{"formula": "Ni6Cu2Zn", "sg": "Fmmm", "xc": "r2SCAN+rVV10", "average DOS within approximately ±0.2 eV of the Fermi level [states/eV per atom]": 1.007, "spin polarization around the Fermi energy [%]": -66.91, "largest single-site spin moment (m_max) [Bohr magnetons]": 0.597}
{"formula": "triclinic V₂Pt₂S₆TeSe", "sg": "P1, triclinic", "case": "spin-restricted", "xc": "rVV10", "average DOS within approximately ±0.4 eV of the Fermi level [states/eV per atom]": 0.579, "energy relative to the solution obtained from ferromagnetic initial spins [meV per V atom]": 102.0}